First-principles data

Within r²SCAN, interstitial H near the interface of amorphous La2O3 on amorphous SiO2 (5.5 Å into the amorphous La2O3 from interface 1, bonded to 1 La + 1 O at charge +2, bonded to 4 La at charge -1, Fermi level at the VBM of amorphous La2O3, against H2 molecules) (remark: one site in one model; not converged with the cell's size; its depth differs with its charge; not checked against measurements) is found to have a formation energy (charge -1) of 2.44 eV.
Within HISS, interstitial Cl in amorphous Ga-Zn oxide (Ga:Zn = 1:1) (at a site where it rests at charge -1 as a chloride ion, with Cl bonded to Zn at 2.27 Å, Zn at 2.59 Å, Zn at 2.73 Å, Fermi level at the conduction band minimum, against ½Cl2) (remark: a learned potential made the glass; not checked against measurements; one site in one model; includes a lasting rearrangement of the glass) is found to have a formation energy (charge -1) of -2.82 eV.